Calculated properties

crystal  symmetry  case  functional  remark  result
decomposition of surface-bound MoOF to surface-bound MoO and fluorine adatom on Mo(111)  -  -  r2SCAN+rVV10//rev-vdW-DF2  the same calculation in rev-vdW-DF2 missed its lab check  activation barrier from the adsorbed reactant 0.53 eV
LiF(100) surface  -  reaction Li* + F* + Al(CH3)3(g) → Li vacancy + Li(CH3)(g) + AlF(CH3)2(g) at a top Li atom (originally bonded to 5 F), A = 1.18 nm² per surface cell  rev-vdW-DF2//r2SCAN+rVV10  r2SCAN+rVV10 missed its lab check on which materials etch  overall reaction energy per atom removed 4.31 eV
HfZrO4  Pc  vacancy of Zr, polar orthorhombic phase, Hf and Zr in alternate (001) planes, charge -1, spin 1/2, about C1 symmetry, nucleus: Zr with 7 O at 2.09 to 2.32 Å, 2.98 Å from the atom with the most spin  DD-PBE0 on HSE06 geometries  the state is in doubt; the isotropic part is numerically unsure by about 3 MHz; the isotropic part lacks core polarization  isotropic ⁹¹Zr hyperfine coupling a -18.7 MHz
amorphous Ga-Zn-O with Ga:Zn = 1:5  -  O atom (bonded to 4 Zn; 3.22 Å from the defect) at an O vacancy holding one H (charge +1; as H on metal; the missing O was bonded to 1 Ga and 2 Zn; nearest metals Ga at 1.9 Å, Zn at 2.0 Å, Zn at 2.6 Å, Zn at 2.8 Å and Zn at 2.9 Å)  LAK on r2SCAN geometries  such values missed their lab check; a learned potential made the glass; includes a lasting rearrangement of the glass; the sign means little, as η is near 1  quadrupole coupling C_Q of ¹⁷O -2.35 MHz
[Ru(NH3)4(H2O)2]³⁺ complex in water  -  octahedral, spin multiplicity 2  B3LYP-D4/C-PCM with no outer waters  -  highest harmonic wavenumber 3793 cm-1
OH-terminated amorphous Al2O3 (7.2 OH nm⁻²)  -  pentanenitrile adsorbed, slab cell with a surface area of 1.11 nm²  r2SCAN+rVV10  one patch of a glass that a learned potential made; the slab has a lower form  shortest distance from the molecule's N to the surface's Al 2.04 Å; net Bader charge of the adsorbed molecule 0.01 e
orthorhombic IrScGe  Pnma, #62  r²SCAN geometry, b < a < c setting  r2SCAN  -  product ρλ of resistivity and mean free path (constant mean free path, along a) 62.7 ×10⁻¹⁶ Ω m²; product ρλ of resistivity and mean free path (constant mean free path, along b) 40.9 ×10⁻¹⁶ Ω m²; product ρλ of resistivity and mean free path (constant mean free path, along c) 41.2 ×10⁻¹⁶ Ω m²; product ρλ of resistivity and mean free path (constant mean free path, from the conductivity's mean over directions) 46.4 ×10⁻¹⁶ Ω m²
amorphous SiO2 with a surface OH density of 4.1 nm⁻²  -  surface Si atom (bonded to 3 O, and to O of the adsorbate; 1.3 Å below the adsorbate-free surface's top heavy atom) beside reacted benzaldehyde (inserted into a surface Si-O bond), adsorbate coverage of 0.69 per nm²  HSE06 ΔSCF on r2SCAN+rVV10 geometries  its lab check passed, but had no case like this; one small patch, and a learned potential made the glass; the surface is metastable, as it has a lower form; other products may be lower  core-level Si 2p3/2 binding energy (from the vacuum level of the adsorbate-free surface, calibrated to one measured line) 109.00 eV; core-level Si 2p3/2 binding-energy shift (relative to the substrate's own line) 0.08 eV